Simulation summary

* C8H20Cl4N2Pb (space group No. 14): r2SCAN+rVV10 shear modulus 6.1 GPa, Young's modulus 16.2 GPa, Poisson ratio 0.33, density 2.17 g/cm³, hydrostatic bulk modulus 15.6 GPa, universal anisotropy index 0.95